Formula, Space group, Functional, Remark, E_f [eV atom⁻¹], lab value
Ge2Bi2STe4, "R3m, rhombohedral", mBEEF, doubtful: it includes the strain energy of another functional's geometry, -0.08, -
ZrTi3Mo6Cr2, R3m, revTPSS, doubtful: it includes the strain energy of another functional's geometry, 0.01, -
ZnNi2Sb, "Fm-3m, cubic", DFT-LDA, -, -0.13, -
LaMoNAs, "P4/nmm, tetragonal", HSE, -, -0.73, -
Ti2CuGe, "P4/mmm, tetragonal", N12, -, -0.44, -
V6N, "P-31m, trigonal", DFT-LDA, doubtful: it includes the strain energy of another functional's geometry, -0.42, -
MgAl2Se4, I422, AM05, doubtful: it includes the strain energy of another functional's geometry, -0.82, -
Mg2Hg4Se3S3, P1, PET-OMAD-S (machine-learned potential), -, -0.57, -
TiRuRhAl, "F-43m, cubic", MS2, -, -1.02, -
LaYRhPd, "Amm2, orthorhombic", r²SCAN, -, -0.85, -
MgIrCuGa, "F-43m, cubic", r²SCAN, -, -0.31, -
La2AgGa3, "Cm, monoclinic", SevenNet-l3i5 (machine-learned potential), -, -0.60, -
ZrHfAg, "P4/nmm, tetragonal", r²SCAN, -, -0.03, -
ScAlB2N4, Pm, RPA@r2SCAN, -, -1.06, -
Y2CuPd, "Fm-3m, cubic", LDA+SOC, doubtful: it includes the strain energy of another functional's geometry, -0.52, -
RuIrGa2, "P4/mmm, tetragonal", PET-MAD-S 1.6 (machine-learned potential), -, -0.44, -
TiZn2Sn, "P4/mmm, tetragonal", HSE, -, -0.21, -
SrZn3S4, "P4/mmm, tetragonal", r²SCAN, -, -0.98, -
CoNi3Ag2, "P2/m, monoclinic", GGA-PBEsol, -, 0.25, -
ZrVNi2Ge4, "P4mm, tetragonal", DFT-LDA, doubtful: it includes the strain energy of another functional's geometry, -0.45, -
MgSc4Zr, "P4/mmm, tetragonal", r²SCAN, -, 0.01, -
FeSi-type CrSi, -, LAK, -, 0.11, formation enthalpy = -12.7 kcal/mol (298 K)
LaRu2Cu2C, "P4/mmm, tetragonal", GGA-PBEsol, -, -0.07, -
CdInSbTe, "R3m, rhombohedral", GGA-PBEsol, -, -0.21, -
Ta4InGeN2, "P-6m2, hexagonal", optB86b-vdW, -, -0.58, -
ZnYSn2, "I4/mmm, tetragonal", GGA-PBEsol, -, -0.48, -
Li2Te, "P4/nmm, tetragonal", GGA-PBEsol, -, -0.99, "Li2Te (Fm-3m): formation enthalpy = -85 kcal/mol, or -1.23 eV/atom (298 K)"
HgSbO2I, P21/m, DFT-LDA, -, -1.10, -
In2GaAlP3Sb, Cm, r2SCAN+D3(BJ), doubtful: it includes the strain energy of another functional's geometry, -0.35, -
PdGaSn, "F-43m, cubic", RPA@r2SCAN, -, -0.42, -
Sc2MnRu2Sn, "P-3m1, trigonal", DFT-LDA, doubtful: it includes the strain energy of another functional's geometry, -0.33, -
MnNi2, "Fd-3m, cubic", HSE, not the ground state, -0.16, -